Simulation summary

| Crystal | Space group | System | Functional | Ionization energy [eV] |
|---|---|---|---|---|
| F₂H₂K₂Mg (001) surface | #139 | 6.6 Å film | PBE+D3(BJ) | 3.99 |
| CsHClF | Ima2 | (010) surface, 3.4 Å film | GGA-PBEsol | 6.55 |
| ordered Sc₀.₅Al₀.₅N (010) surface | #8 | 10.1 Å film | r²SCAN | 4.55 |
| SnGe2O6 | C2/c | (001) surface, 10.6 Å film | HSE06@PBE | 8.58 |